Mg_5 supported on non-terminated Ge(100) with a p(2×2) buckled-dimer structure, prior to any reaction with the substrate | PBEsol (remark: the same calculation in r2SCAN+rVV10 missed its lab check; an atom lies within the surface; may include a change of the surface itself; a larger cell may hold a lower, longer shape; the flat form isn't level) | energy of the non-flat (heaped or upright) geometry referenced to the flat-lying geometry 0.89 eV
an intermediate of the gas-phase ligand exchange ScCl3 + BBr3 → ScBrCl2 + BBr2Cl, singlet, with both the old and the new bonds, off the path | r²SCAN-D4//ωB97X-D3(BJ) (remark: not checked against measurements) | H(298 K) − ΣH(free reactants, 298 K) -66.5 kJ mol⁻¹
LaF$_3$ surface with (0001) orientation, ligand transfer F* + SiF2Cl2 → Cl* + SiF3Cl, which hands Cl to a top La atom (originally bonded to 9 F), lateral cell area of 1.33 nm² | r²SCAN+rVV10 (remark: not checked against measurements; other bonds change too) | energy of the separated products relative to the most strongly bound state found 0.86 eV
Mn substituting for Al at the coincidence interface of Al3Sc(111) with N-terminated WC-type TaN(0001), one solute atom per 0.87 nm², matched at 1:4 surface cells, rotated by 0°, TaN strained by -1.6% and -1.6% | PBEsol (remark: not checked against measurements; an idealized interface, with no sites tried inside the TaN) | minimum segregation energy over all sites, relative to a substitutional site in bulk Al$_3$Sc (negative if bound) -0.11 eV
bilayer of a-Al$_2$O$_3$ on top of a-InGaZnO$_4$, O atom (bonded to 1 W at 1.78 Å and 2 Zn at 2.07 to 2.30 Å; bonded to the added W; 5.3 Å into the amorphous InGaZnO4 from the interface) at W on Ga's site with added H (charge +4; 6.7 Å into the amorphous InGaZnO4 from the interface) in a stack | HSE06 (remark: one small model of the interface; includes a wider rearrangement of the stack) | oxygen partial atomic charge (IAO scheme, ground state) -0.79 e
wurtzite-phase ZnO(0001) ALD starting surface with 5.6 bridging hydroxyls (OH) per nm², reaction O-In(NMe2)2* + H2O → O-In(NMe2)(OH)* + HNMe2 (co-reactant's ligand exchange; following O-H* + In(NMe2)3 → O-In(NMe2)2* + HNMe2; the grafted In is bonded to one O and one OH of the surface), 1.08 nm² slab cell | transition-state theory on rev-vdW-DF2//r²SCAN+rVV10 (remark: r2SCAN+rVV10 missed its lab check on barriers; a barrierless path may exist; the polar slab has an unscreened field; the products lie above the transition state; the reference surface relaxed to a lower form) | log10(k/s⁻¹) from an intermediate at 100 °C 10.9 | log10(k/s⁻¹) from an intermediate at 200 °C 11.3 | log10(k/s⁻¹) from an intermediate at 300 °C 11.7 | log10(k/s⁻¹) from an intermediate at 400 °C 11.9
rutile GeO2 [P42/mnm], Al on Ge's site next to N on O's site, charge +1, spin 1/2, about C1 symmetry, nucleus: O with 3 Ge at 1.88 to 1.92 Å, 2.98 Å from the atom with the most spin | HSE06 (remark: this charge is never the stable one) | ¹⁷O principal hyperfine coupling constant (smallest in magnitude) -0.32 MHz | intermediate-magnitude principal value of the ¹⁷O hyperfine tensor -0.54 MHz | ¹⁷O A-tensor eigenvalue of largest magnitude -5.56 MHz | core contribution to the ¹⁷O Fermi contact term 1.12 MHz
bare, unpassivated (100) TiN, surface Ti atom (bonded to H and 5 N, and to Si of the adsorbate; 0.1 Å below the adsorbate-free surface's top heavy atom) beside the adsorbed product of the step SiH4 → SiH3* + H*, surface concentration Γ = 0.86 nm⁻² | r²SCAN+rVV10 (remark: the program warned about the relaxation's electronic state; the product may have lower forms) | Ti–H bond length 2.04 angstrom | minimum bond distance r$_{min}$(Ti–N) 2.07 angstrom | maximum bond distance r$_{max}$(Ti–N) 2.13 angstrom | Ti–Si bond length to the adsorbate 3.02 angstrom
hydrogen interstitial (H_i) in amorphous In-W oxide with In:W = 5:1, avg. over sites | HSE06 (relaxed in HSE06) (remark: a learned potential made the glass; not checked against measurements) | relative energy of OH beside two trapped electrons with respect to the hydride (q = -1) -0.82 eV
amorphous In-Ga oxide (In:Ga = 1:1), Ga atom (bonded to 5 O; 3.17 Å from the defect) at an O vacancy (charge +2; the missing O was bonded to 1 In and 2 Ga; nearest metals Ga at 1.7 Å, Ga at 1.8 Å, In at 2.1 Å, Ga at 2.9 Å and Ga at 3.2 Å) | HSE06 on r²SCAN geometries (remark: such values missed their lab check; a learned potential made the glass; includes a lasting rearrangement of the glass; the sign means little, as η is near 1) | C_Q(⁷¹Ga) -12.8 MHz
H$_2$* → 2 H* on Ru(0001) with 3.1 nm⁻² of preadsorbed Me-amd, 1.59 nm² cell, Me-amd: N,N'-dimethylacetamidinate | optB88-vdW//rev-vdW-DF2 (remark: the same calculation in rev-vdW-DF2 missed its lab check on clean surfaces' barriers; no saddle was found on the path; the clean surface's cell may differ in width) | coverage-induced shift of the proposed path's energy maximum (vs. clean surface, gas-phase reference) 0.17 eV
indium zinc oxide (amorphous, 1 In per 1 Zn), Zn atom (bonded to 4 O; 3.05 Å from the defect) at an O vacancy (charge +2; the missing O was bonded to 1 In and 3 Zn; nearest metals In at 1.9 Å, Zn at 2.2 Å, Zn at 2.6 Å, Zn at 3.0 Å and Zn at 3.3 Å) | LAK on r²SCAN geometries (remark: such values missed their lab check; a learned potential made the glass; includes a lasting rearrangement of the glass) | nuclear quadrupole coupling constant C_Q of ⁶⁷Zn 51.5 MHz